Calculated properties

## Si-I, Se_{Si}, charge +1, spin 1/2, about Td symmetry, nucleus: Si with 3 Si at 2.34 Å and 1 Se at 2.53 Å, with the most spin, mean of 4 alike
DD-PBE0 on HSE06 geometries results
remark: the isotropic part lacks core polarization
isotropic part of the ²⁹Si hyperfine tensor: -18.8 MHz
anisotropic HF interaction constant b for ²⁹Si (defined by A∥ = a + 2b): -12.1 MHz

## beta-Si3N4 (P63/m), O on N's site next to interstitial O, charge 0, spin 1/2, on the N site with 3 Si at a mean 1.73 Å, about Cs symmetry, nucleus: Si with 4 N at 1.73 to 1.77 Å, 2.49 Å from the atom with the most spin
r2SCAN on HSE06 geometries results
remark: the isotropic part lacks core polarization
isotropic part of the ²⁹Si hyperfine tensor: -2.79 MHz
anisotropic HF interaction constant b for ²⁹Si (defined by A∥ = a + 2b): -0.60 MHz

## 4H-SiC (P63mc), Al on Si's site, 4H polytype, charge 0, spin 1/2, on the hexagonal site of Si, about C1 symmetry, nucleus: Si with 4 C at 1.85 to 1.90 Å, 1.85 Å from the atom with the most spin, mean of 2 alike
DFT-HSE06 results
remark: the cell is far too small for this state; sensitive to the k-mesh; the isotropic part lacks core polarization
isotropic part of the ²⁹Si hyperfine tensor: 11.6 MHz
anisotropic HF interaction constant b for ²⁹Si (defined by A∥ = a + 2b): -0.30 MHz

## alpha-quartz SiO₂, (Hf_{Si} + Oᵢ) complex, charge -1, spin 1/2, about C1 symmetry, nucleus: Si with 5 O at 1.65 to 1.79 Å, 1.79 Å from the atom with the most spin
DFT-HSE06 results
remark: the isotropic part lacks core polarization
isotropic part of the ²⁹Si hyperfine tensor: 43.4 MHz
anisotropic HF interaction constant b for ²⁹Si (defined by A∥ = a + 2b): -1.36 MHz